DFT results

BLYP gives Cd substituting for Ca (site 3 of 3) in 5H-CaAlSi in P-6m2 (1 in 15) a density of states within about 0.4 eV of the Fermi level of 0.347 states/eV per atom.
TPSS predicts that PdPtNi2GeTi in P4mm (remark: doubtful: it includes the strain energy of another functional's geometry) has an energy of mixing from Pd2Ni2GeTi and Pt2Ni2GeTi in the P4mm structure of 23.81 meV/atom.
r2SCAN+D3(BJ) gives Cl substituting for Se (next to 3 W) in TaW3S4Se4 in Pmm2 (1 in 8) a density of states within about 0.4 eV of the Fermi level of 0.282 states/eV per atom.
PBEsol+SOC gives Na on the Si site in α-quartz silicon(IV) oxide (16.7% Na-doped) a largest orbital moment on one atom, in size of 0.002 μB.
DFT-PBEsol gives FeCo2Pt5Ni2 in P4/mmm (remark: without LO-TO splitting) a highest zone-center phonon frequency of 268 cm-1.
DFT-r2SCAN gives As substituting for S (next to 1 Hf and 2 Ti) in HfTi2SnS8 in C2/m (1 in 32) a lattice constant a of 12.47 Å, a lattice constant b of 6.990 Å, a lattice constant c of 7.366 Å, a mean distance from the doped site to its 3 nearest neighbours of 2.620 Å and a change in volume per atom of 0.047 %.
WC gives the (001) surface of MoCo2 in Cmcm (4.1 Å film) a net magnetic moment of 0.22 μB/atom.
MS-B86bl gives the (001) surface of Sc3Se2S in Immm (5.7 Å film) (remark: doubtful: it includes the strain energy of another functional's geometry) a surface energy of 0.63 J/m2.
DFT-r2SCAN gives P on the Mg site in post-perovskite magnesium metagermanate (on 1 of 6 sublattice sites) a net spin moment of the cell of 1 μB and a largest spin moment on one atom of 0.350 μB.
HSE06+D3(BJ) predicts that TiZrSeO5 in Pm has a largest spin moment on one atom of 0.001 μB.
MACE-MPA-0 (machine-learned potential) gives BiPS in Pnma, orthorhombic (remark: doubtful: it relaxed to a cell whose proportions differ from the given one's by over 8%) a volume of 24.6 Å³/atom.
MACE-MPA-0+D3(BJ) (machine-learned potential) predicts that Br substituting for S (site 1 of 2) in Hf3ZrS2Se6 in P3m1 (1 in 8) has a substitution energy of 0.19 eV.